Calculated properties

Compound & Space group & Case & Functional & IP [eV] & measured \\
\hline
BaZrF6 & Cmme & (110) surface, 15.8 Å film & DFT (PBEsol) & 8.38 & - \\
SnSe3 & P21/m & (100) slab, d_slab = 5.6 Å & DFT (LDA) & 5.05 & - \\
AuKBr3 & - & thin (100)-oriented layer, thickness: approx. 11 Å, indexing: ordered cell & hybrid DFT (HSE06) & 5.84 & - \\
GaCd2AgSe4 & I-42m & (100) slab, d_slab = 12.0 Å & DFT (PBEsol) & 5.88 & - \\
Ga5P2Sb3 & Imm2 & (100) slab, d_slab = 6.2 Å & hybrid DFT (HSE06) & 5.30 & - \\
GaTlO2 & Ima2 & (010) slab, d_slab = 4.0 Å & DFT (PBEsol) & 5.47 & - \\
Sr2Ca2SbBiO & I4mm & (100) surface, 9.5 Å film & hybrid DFT (HSE06) & 2.84 & - \\
Ga3NP2 & I-4m2 & (100) slab, d_slab = 5.5 Å & SCAN & 5.24 & - \\
LiN3 & R-3m & (11-20) slab, d_slab = 6.5 Å & hybrid DFT (HSE06) & 6.97 & - \\
LuFrS2 & R-3m & (11-20) slab, d_slab = 4.0 Å & r²SCAN+SOC & 5.14 & - \\
ZnTe & Pmmn & (010) slab, d_slab = 13.2 Å & DFT (PBEsol) & 5.06 & ZnTe (cubic): ionisation energy = 5.76 eV (298 K, photoelectric threshold) \\
NbGaO4 & Pnc2 & (010) slab, d_slab = 4.7 Å & hybrid DFT (HSE06) & 9.80 & - \\